Simulation summary

Q: What does PBE0-D3(BJ)//ωB97X-D3(BJ) give for the gas-phase dissociative ionization e⁻ + Si(OMe)3 → Si(OMe)2⁺ + OCH3 + 2 e⁻ (remark: not checked against measurements)?
A: The thermochemical threshold at 0 K is 11.18 eV.